Simulation summary

Task: estimate the HSE06 result for a P vacancy complexed with a Si atom occupying a Ga lattice site in GaP (charge +1, spin 1/2, about Cs symmetry, nucleus: P with 4 Ga at 2.35 to 2.38 Å, 5.89 Å from the atom with the most spin, mean of 2 alike) (remark: this charge is never the stable one; the isotropic part lacks core polarization).
Answer: principal ³¹P hyperfine value (smallest in size) 66.2 MHz, principal ³¹P hyperfine value (middle in size) 67.9 MHz and principal ³¹P hyperfine value (largest in size) 110 MHz

Q: What does HSE06 give for an In vacancy complexed with a Se atom occupying a P lattice site in InP (charge -1, spin 1/2, about Cs symmetry, nucleus: P with 4 In at 2.56 to 2.57 Å, 4.05 Å from the atom with the most spin) (remark: the isotropic part lacks core polarization)?
A: The principal ³¹P hyperfine value (smallest in size) is 16.5 MHz, the principal ³¹P hyperfine value (middle in size) is 17.1 MHz and the principal ³¹P hyperfine value (largest in size) is 59.7 MHz.